DFT results

LaCdPS (R-3m) was studied in DFT (PBEsol), where its mean atomic volume equals 24.0 Å3/atom. Within HSEsol, Ga3AlNP3 (Pmm2) (on the lattice of Ga3AlNAs3) is found to have a calculated minimum direct band gap of 1.167 eV. Within r2SCAN meta-GGA, MnGaNO (Pca21) (on the lattice of ZnGaNO) is found to have a mean NN distance of 1.928 Å and a mean bond length between the Mn site and its 4 nearest neighbours of 2.038 Å. Within TPSS, GeSb4STe6 (P-3m1) (remark: doubtful: it includes the strain energy of another functional's geometry) is found to have a ΔEf of -0.14 eV atom⁻¹.